Simulation summary

With PBEsol, we obtain for interstitial O at the asymmetric 48.9° grain boundary (1 -4 0)/(-10 -2 7) (Σ51) in bcc Mo (site ranked 76 of 121 from the most stable by a learned potential, 0.81 solute atoms per nm²) (remark: not checked against measurements; the solute changed the boundary's structure) a solute segregation energy with respect to the most stable solute site in bulk Mo (negative for attraction) of -1.52 eV.